TASK gives the Si-for-C substitution in the near-interface region of the SiO<sub>2</sub>/4H-SiC(1-100) stack (4H-SiC region, 5.6 Å from interface no. 1, 4 Si in the site's first coordination shell) (remark: one site in one model; one charge is only metastable; the same calculation in HSE06 missed its lab check) a defect level (+2/+1) above E<sub>V</sub> of 4H-SiC of -0.21 eV.